Simulation summary

formula; symmetry; method; mh* at 8° from [101] [m₀]; mh* at 7° from [10−1] [m₀]; hole effective mass along the b axis [m₀]
Al2S3; C2/m; r2SCAN; 0.39; 1.3; 5.2